Computed values

Crystal  Case  Theory  Remark  Reaction energy (electronic) [eV]  Reaction Gibbs energy at 200 °C with all gaseous species at partial pressures of 1 bar [eV]  Reaction Gibbs energy at 300 °C with all gaseous species at partial pressures of 1 bar [eV]  Reaction Gibbs energy at 400 °C with all gaseous species at partial pressures of 1 bar [eV]
reaction 3 Rh(acac)3(g) + 4 SiH3N(CH3)2(g) → Rh3Si4(s) + 4 CH3NCH2(g) + 9 CH3CCH(g) + 63/8 CH2CO(g) + 9/4 CO2(g) + 8 H2(g) + 45/8 H2O(g)  acac: acetylacetonate  RPBE//rev-vdW-DF2  this method missed its lab check, putting depositions too far uphill  21.33  -3.99  -8.62  -13.24
reaction 1/2 [NiCl2]2(g) + 2 SiH2I2(g) → NiSi(s) + SiCl2(g) + 2 H2(g) + 2 I2(g)  -  RPBE//rev-vdW-DF2  this method missed its lab check, putting depositions too far uphill  0.95  -0.37  -0.61  -0.86
reaction NbH3Cp2(g) + 4 SiH2Cl2(g) → NbSi2(s) + 2 SiCl2(g) + 5 C2H2(g) + 7/2 H2(g) + 4 HCl(g)  -  optB88-vdW//rev-vdW-DF2  this method missed its lab check, putting depositions too far uphill  15.84  8.47  7.09  5.70
the reaction MoF6(g) + 3 HCOOH(g) → Mo(s) + 3 CO2(g) + 6 HF(g)  -  optB88-vdW//rev-vdW-DF2  this method missed its lab check, putting depositions too far uphill  1.77  -1.57  -2.22  -2.88
reaction TiBr4(g) + 7/3 Al(CH3)3(g) + 7/2 H2(g) → TiAl(s) + 4/3 AlBr3(g) + 7 CH4(g)  -  RPBE//rev-vdW-DF2  this method missed its lab check, putting depositions too far uphill  -4.84  -4.52  -4.57  -4.60
reaction 3 Mo(PF3)6(g) + 2 Si2Cl6(g) → Mo3Si(s) + 3 SiCl4(g) + 18 PF3(g)  -  RPBE//rev-vdW-DF2  this method missed its lab check, putting depositions too far uphill  4.07  -9.64  -12.21  -14.73
reaction Ru(cymene)(tmm)(g) + 38 O3(g) → Ru(s) + 14 CO2(g) + 38 O2(g) + 10 H2O(g)  cymene: p-cymene, tmm: trimethylenemethane  r2SCAN+rVV10//rev-vdW-DF2  this method missed its lab check, putting depositions too far uphill  -146.51  -161.83  -165.15  -168.39
reaction Cu(acac)2(g) + 2 [Al(N(CH3)2)3]2(g) + 4 H2(g) → CuAl2(s) + 2 Al(N(CH3)2)2(acac)(g) + 8 HN(CH3)2(g)  acac: acetylacetonate  rev-vdW-DF2  this method missed its lab check, putting depositions too far uphill  0.28  -2.51  -3.19  -3.85
the reaction 1/2 [NiCl2]2(g) + 3 SiH4(g) → NiSi2(s) + SiCl2(g) + 6 H2(g)  -  RPBE//rev-vdW-DF2  this method missed its lab check, putting depositions too far uphill  -1.67  -3.56  -3.91  -4.27
reaction Rh(cod)Cp(g) + 13 NH3(g) → Rh(s) + 13 HCN(g) + 43/2 H2(g)  cod: 1,5-cyclooctadiene  rev-vdW-DF2  this method missed its lab check, putting depositions too far uphill  27.81  9.46  6.68  3.83
reaction Ir(C2H4)2Cp(g) + 19/2 H2(g) → Ir(s) + C2H4(g) + 7 CH4(g)  -  optB88-vdW//rev-vdW-DF2  this method missed its lab check, putting depositions too far uphill  -8.44  -6.10  -5.90  -5.67
the reaction Sc(Me-amd)3(g) + 3 Al(CH3CH(CH2)CH3)3(g) → Al3Sc(s) + 9/2 CH3CH(CH3)CH3(g) + 9/2 CH3C(CH2)CH3(g) + 3 CH3CHNCH3(g) + 3 HCN(g) + 3/2 H2(g)  Me-amd: N,N'-dimethylacetamidinate  optB88-vdW//rev-vdW-DF2  this method missed its lab check, putting depositions too far uphill  8.61  -1.19  -3.02  -4.84
reaction 2 Rh(Me-amd)(CO)2(g) + 9 AlH3(N(CH3)3)(g) → Rh2Al9(s) + 2 CH3NC(CH3)NCH2(g) + 9 N(CH3)3(g) + 4 CO(g) + 29/2 H2(g)  Me-amd: N,N'-dimethylacetamidinate  optB88-vdW//rev-vdW-DF2  this method missed its lab check, putting depositions too far uphill  1.16  -10.74  -12.99  -15.26
reaction Co(tmeda)Cl2(g) + 4 SiH3Cl(g) → CoSi2(s) + tmeda(g) + 2 SiHCl3(g) + 5 H2(g)  tmeda: tetramethylethylenediamine  optB88-vdW//rev-vdW-DF2  this method missed its lab check, putting depositions too far uphill  -2.43  -3.97  -4.24  -4.52
overall reaction W(CH3)6(g) + 2 SiH3N(CH3)2(g) = WSi2(s) + 2 CH3NCH2(g) + 4 H2(g) + 6 CH3(g)  -  rev-vdW-DF2  this method missed its lab check, putting depositions too far uphill  9.14  2.13  0.89  -0.35
reaction Ru(acac)2(CO)2(g) → Ru(s) + 11/2 C(s) + 3 CO2(g) + 7/2 CH4(g)  acac: acetylacetonate  r2SCAN+rVV10//rev-vdW-DF2  this method missed its lab check, putting depositions too far uphill  -2.85  -6.47  -7.16  -7.82
the reaction 3 NiSi(s) + Ni(PF3)4(g) → 2/3 Ni5P4(s) + 2/3 NiP2(s) + 3 SiF4(g)  -  optB88-vdW//rev-vdW-DF2  this method missed its lab check, putting depositions too far uphill  -9.22  -10.45  -10.69  -10.91
reaction Mo((CH3)3CN)2(N(CH3)2)2(g) + 4 SiH2I2(g) → MoSi2(s) + 2 CH3C(CH2)CH3(g) + 2 SiI4(g) + 2 CH3NCH2(g) + 6 H2(g) + N2(g)  -  optB88-vdW//rev-vdW-DF2  this method missed its lab check, putting depositions too far uphill  2.67  -2.99  -3.99  -5.00
the reaction Co(CH2CHCH2)(CO)3(g) + SiH3CH3(g) → CoSi(s) + C2H4(g) + C2H2(g) + 3 CO(g) + 5/2 H2(g)  -  rev-vdW-DF2  this method missed its lab check, putting depositions too far uphill  4.43  0.44  -0.28  -1.00
the reaction 7 AlH3(N(CH3)3)(g) + TiI4(g) → Al3Ti(s) + 4 AlH2I(g) + 7 N(CH3)3(g) + 13/2 H2(g)  -  rev-vdW-DF2  this method missed its lab check, putting depositions too far uphill  2.79  -3.76  -4.99  -6.23
the reaction 6 Al(CH3CH(CH2)CH3)3(g) + Ru(CO)4(g) → RuAl6(s) + 9 CH3CH(CH3)CH3(g) + 9 CH3C(CH2)CH3(g) + 4 CO(g)  -  RPBE//rev-vdW-DF2  this method missed its lab check, putting depositions too far uphill  -3.70  -14.86  -17.04  -19.18
reaction TiCl4(g) + SiCl4(g) + 4 H2(g) → TiSi(s) + 8 HCl(g)  -  rev-vdW-DF2  this method missed its lab check, putting depositions too far uphill  6.20  4.74  4.43  4.13
reaction 2 TaBr5(g) + 13/3 [Al(CH3)2Cl]2(g) → Ta2Al(s) + 13/3 Al(CH3)Cl2(g) + 10/3 AlBr3(g) + 13 CH3(g)  -  optB88-vdW//rev-vdW-DF2  this method missed its lab check, putting depositions too far uphill  27.02  15.28  13.16  11.06
reaction 3 Ir(CH2CHCH2)(CO)3(g) + SiH2Cl2(g) → Ir3Si(s) + 3/2 CH3CHCH2(g) + 3/2 CH2CCH2(g) + 9 CO(g) + 2 HCl(g)  -  r2SCAN+rVV10//rev-vdW-DF2  this method missed its lab check, putting depositions too far uphill  7.41  0.00  -1.41  -2.79
reaction 2 Ni(tmeda)Cl2(g) + 8 SiHCl3(g) → Ni2Si(s) + 2 tmeda(g) + 7 SiCl4(g) + 4 H2(g)  tmeda: tetramethylethylenediamine  rev-vdW-DF2  this method missed its lab check, putting depositions too far uphill  -3.27  -5.05  -5.35  -5.65
reaction 6/13 Al3Ta(s) + Al(CH3)2Cl(g) → 0.5128 Al4C3(s) + 1/3 AlCl3(s) + 6/13 TaC(s) + 3 H2(g)  -  r2SCAN+rVV10//rev-vdW-DF2  this method missed its lab check, putting depositions too far uphill  -0.22  -1.31  -1.43  -1.56
reaction Ru(acac)3(g) + 1/3 Si3H8(g) → RuSi(s) + 17/6 CH3CHO(g) + 37/12 C2H4(g) + 19/6 CO(g)  acac: acetylacetonate  rev-vdW-DF2  this method missed its lab check, putting depositions too far uphill  4.69  -1.81  -3.06  -4.29